- cubic LaAgZn2(110) surface (Fm-3m), 9.7 Å thick film: r²SCAN+SOC WF 3.50 eV
- VSe5, Ti(V) in a sheet, site fraction 1/6: DFT-HSE06 (remark: doubtful: this k-mesh is coarse for a metal) WF 4.45 eV
- rhombohedral Ag4Al3(11-20) surface (R3m), 5.8 Å thick film: DFT (LDA) WF 4.30 eV
- tetragonal HfPt2Au(110) surface (P4/mmm), 9.7 Å thick film: DFT-PBEsol WF 4.85 eV
- cubic MgRhPdZn(110) surface (F-43m), 4.3 Å thick film: HISS+SOC WF 4.20 eV
- L12 ZrPt3 (Pm-3m), (111) surface, 4.6 Å film: r²SCAN+D3(BJ) WF 5.15 eV
- HfTi3C2N2 (P4mm), (110) surface, 6.5 Å film: vdW-DF-C09 WF 3.31 eV
- Ni6Zn2C (Fm-3m), (111) surface, 16.6 Å film: DFT-r2SCAN WF 5.22 eV
- orthorhombic V2FePt3(010) surface (Cmmm), 5.7 Å thick film: HISS (remark: not the ground state; doubtful) WF 4.78 eV
- Ta3Nb4Rh, (110) film, about 9 Å thick, with V for the outermost Nb: DFT-r2SCAN (remark: doubtful) WF 4.19 eV
- tetragonal Hf2WSi2(100) surface (P4/mbm), 13.2 Å thick film: r²SCAN+SOC WF 4.12 eV
- MgSc2B6, (10-10)-oriented film, ~14 Å slab cut parallel to {11-20} of the hexagonal parent structure, with Y occupying the outermost Sc sites: DFT-PBEsol WF 2.94 eV